{"compound": "Si(100)-(2×1), with one H on each dimer atom", "system": "reaction Si-H* + SiH(NMe2)3 → Si-SiH(NMe2)2* + HNMe2 (ligand exchange on a hydrogen-ended surface), 1.18 nm² cell", "method": "r2SCAN+rVV10", "remark": "not checked against measurements", "Ea from the adsorbed state [eV]": 1.12, "relative energy of the transition state (zero = separated reactants) [eV]": 0.59, "reverse barrier height with respect to the products in their adsorbed state [eV]": 0.76, "overall barrier height, largest energy difference between any state and a later, higher one, counting desorption [eV]": 1.12}
{"compound": "silanol-terminated SiO2(101) in the α-cristobalite structure, αOH = 4.9 OH/nm² (single silanols only)", "system": "reaction O-Hf(NEt2)3* + H2O + H2O → O-Hf(NEt2)2(OH)* + HNEt2 + H2O (co-reactant's ligand exchange; following O-H* + Hf(NEt2)4 → O-Hf(NEt2)3* + HNEt2; the grafted Hf is bonded to one O and one OH of the surface), 1.63 nm² cell", "method": "r2SCAN+rVV10", "remark": "this method missed its lab check on barriers; a barrierless path may exist; a higher saddle may lie on the way; a lower path may exist", "Ea from the adsorbed state [eV]": 0.42, "relative energy of the transition state (zero = separated reactants) [eV]": -0.74}